Simulation summary

transition-state theory on ωB97M(2)//PBE0-D3(BJ) run on gas-phase reaction Zr(OMe)4 + H2S → Zr(OMe)3(SH) + MeOH (remark: not checked against measurements; the saddle lies below the separated products; the barrier from the reactants' complex may be much higher) finished: log10 of the pseudo-first-order rate constant in s⁻¹ at 100 Pa of co-reactant and 200 °C = 1.1, log10 of the pseudo-first-order rate constant in s⁻¹ at 100 Pa of co-reactant and 300 °C = 1.5, log10 of the pseudo-first-order rate constant in s⁻¹ at 100 Pa of co-reactant and 400 °C = 1.8
r²SCAN + Landauer transport run on B at the (11-21)[1-100] symmetric tilt grain boundary in hcp Ru, solute in interstitial positions, 2.39 per nm² of boundary area (remark: this method missed its lab check on pure metals' clean boundaries; may not be converged) finished: solute-induced increase in specific grain boundary resistance = 0.15 fΩ m², areal resistance = 0.546 fΩ m², mean electron reflectance = 46.1 %, G/A (Landauer) = 0.8444 ×10¹⁵ S/m²
r²SCAN+rVV10//rev-vdW-DF2 run on iodine loss from Al(CH3CH(CH2)CH3)2I* to give Al(CH3CH(CH2)CH3)2* and I* on aluminum-terminated θ-CuAl2(001) (remark: this method puts whole depositions too far uphill) finished: ΔE of reaction with adsorbates at infinite separation = 0.14 eV
rev-vdW-DF2 run on SiHI on Si-terminated Mo5Si3(110) finished: closest Si(ads)–Mo(surf) contact = 2.51 Å, adsorbate Si–H bond length = 1.50 Å, adsorbate Si–I bond length = 2.52 Å